Calculated properties

With DFT-HSE06, we obtain for CsKBr2 (R-3m) a theoretical band gap of 5.3 eV.